r2SCAN run on Ca3Pd2As4 (C2/m) finished: mean Bader charge (Ca) = 1.45 e, mean Bader charge (Pd) = -0.68 e, mean Bader charge (As) = -0.74 e
r2SCAN run on BiAl(PO4)2 (C2/m) finished: mean electron mass = 1.60 m_e
r2SCAN run on HfFeIrSn (F-43m) finished: electrons per atom (filled shells, Sn 5s) = 1.3, band centre from the Fermi level (filled shells, Sn 5s) = -8.99 eV, electrons per atom (filled shells, Sn 5p) = 3.0, band centre from the Fermi level (filled shells, Sn 5p) = -4.27 eV
r2SCAN+rVV10 run on C13H14N4O5 (P-1) finished: mean Bader basin volume (C) = 9.3 Å³, mean Bader basin volume (H) = 5.5 Å³, mean Bader basin volume (O) = 16.1 Å³, mean Bader basin volume (N) = 9.4 Å³